We ran Boltzmann equation in r2SCAN on RbMg(CO3)F (P-62m) and found that its mean fractional phonon linewidth at room temperature from r²SCAN Boltzmann transport calculations is 37.57 %. We ran r2SCAN with independent particles and G0W0's gap, where absorption reaches 1 per μm on Mg3ZnTe4 (P-43m) and found that its photon energy at which the absorption coefficient reaches 1 μm⁻¹ is 3.50 eV. We ran r2SCAN+rVV10 on K2Sn2O3 (I213) (gap: HSE06, wavelength: 589, thickness: 500) and found that its calculated Kane parameter Ep for the transition across the lowest direct bandgap is 3.78 eV. When perovskite MnVO3 is calculated with r2SCAN, the density is 5.21 g/cm³, the formation energy with respect to competing phases is 53 meV/atom, the cohesive energy is 5.64 eV per atom and the electronic DOS g(EF) is 0.26 per eV per atom. We ran r2SCAN on Pr6Ni2N (P2_1/c) and found that its B0 is 52 GPa. We ran r2SCAN on Mn2Ga3 (I4/mmm) and found that its largest atomic magnetic moment is 3.29 μ_B, its saturation magnetization is 0.00 T, its magnitude of the spin polarisation of the Fermi-level density of states is 0.00 % and its magnetic energy difference ΔE = E_other − EFM (lowest-energy other order) is -35 meV per magnetic atom. We ran Boltzmann equation in the hybrid HSE06 on pyroxene-type BiGaO3 and found that its ratio of coherences' conductivity κC to total lattice thermal conductivity at room temperature (Boltzmann equation, HSE06) is 15.90 %, its highest-to-lowest directional ratio of lattice thermal conductivity κl at room temperature obtained by solving the BTE with HSE06 is 2.60, its phonon thermal conductivity κph at room temperature in the direction of poorest heat conduction, calculated with HSE06 is 1.66 W/(m·K), its average phonon linewidth as a percentage of frequency at room temperature from a BTE calculation at the HSE06 level is 2.72 % and its average lattice thermal conductivity at room temperature from the Boltzmann transport equation (HSE06) is 2.92 W/(m·K). When the A15 Nb3Al (110) surface is calculated with r2SCAN, the E_vac − EF is 4.0 eV. When beta-BaZrF6 is calculated with r2SCAN+rVV10, the net magnetization is 0.0 μ_B/atom. When Zn2Ge3O8 (C2/m) (temperature: 300) is calculated with HSE06, the lattice thermal conductivity along the c axis at room temperature (BTE, HSE06) is 16.89 W/(m·K). When HgZn2Te3 (Cc) is calculated with AMSET (on r2SCAN's bands), the μn (photodiode) is 891.1 cm2/V·s and the hole mobility in the photodiode is 62.2 cm2/V·s. When Heusler ScCo2Sn is calculated with r2SCAN, the B0 is 127 GPa. We ran r2SCAN+rVV10 on CdGaSbTe (Pmn2_1) and found that its formation energy is -0.3 eV per atom. We ran r2SCAN+D4 on NeP2 (P-3m1) and found that its average volume per atom is 23 Å^3/atom. When perovskite NdNiO3 (Pnma) is calculated with r2SCAN (remark: 4f moments left out), the net magnetization is 0.2 μ_B/atom. When LiGaGe-type LiBeSb (P6_3mc) is calculated with Boltzmann equation in r2SCAN+rVV10, the fraction of the phonon thermal conductivity carried by interband tunneling at room temperature (r2SCAN BTE) is 0.77 %, the anisotropy factor κ_lat(max)/κ_lat(min) at room temperature from the BTE with the r2SCAN meta-GGA is 1.22, the 300 K lattice thermal conductivity (LTC) in the lowest-κ direction from r2SCAN Boltzmann transport calculations is 9.78 W/(m·K), the mean fractional phonon linewidth at room temperature from r²SCAN Boltzmann transport calculations is 1.92 %, the BTE-calculated mean phonon thermal conductivity κph at room temperature using the r²SCAN functional is 10.50 W/(m·K) and the mean phonon thermal conductivity κph at room temperature and 20 nm grain size calculated using r2SCAN with van der Waals corrections is 3.45 W/(m·K). When BiCuS (Pnma) is calculated with r2SCAN+rVV10, the B0 is 55 GPa. We ran Meep, on r2SCAN+U with the gap of HSE06 on tetragonal spinel CuCr2O4 and found that its wire-grid polarizer extinction ratio at 248 nm is 7.5 dB and its optical transmission through the wire-grid polarizer (WGP) at 248 nm is 76 %. We ran r2SCAN+rVV10 on Ta4SeS (P4mm) and found that its G-modulus is 60 GPa and its Young's modulus is 148 GPa. We ran r2SCAN on Mg3SeS2 (C2/c) (temperature: 300) and found that its lattice contribution to the c-axis thermal conductivity at room temperature from Boltzmann transport theory at the r2SCAN level is 5.13 W/(m·K). We ran HSE06 on MgCd2S3 (Cmc21) and found that its calculated smallest direct band-gap energy Eg,dir is 2.94 eV and its calculated band-gap energy (incl. SOC) is 2.92 eV. We ran r2SCANh on SrIn2Se4 (Fddd) and found that its high-frequency dielectric constant is 5.70, its lowest zone-centre optical mode frequency is 35 cm⁻¹ and its highest Γ-point phonon frequency including LO–TO splitting is 252 cm⁻¹. When SrGa2O4 (P6_3) is calculated with Boltzmann equation in r2SCAN, the fraction of the phonon thermal conductivity carried by interband tunneling at room temperature (r2SCAN BTE) is 54.88 %, the maximum-to-minimum directional phonon thermal conductivity ratio at room temperature from the r²SCAN functional is 1.06, the lattice thermal conductivity along the least conductive direction at room temperature (r2SCAN) is 1.05 W/(m·K), the mode-averaged phonon linewidth normalized by frequency at room temperature with the r2SCAN meta-GGA is 4.4 % and the BTE-calculated mean phonon thermal conductivity κph at room temperature using the r²SCAN functional is 1.07 W/(m·K). We ran the bands' velocities (r2SCAN, with PBEsol's spin-orbit correction) on Pd5CdSb (P4/mmm) and found that its ħω_p (r2SCAN, incl. any SOC correction) is 5.05 eV.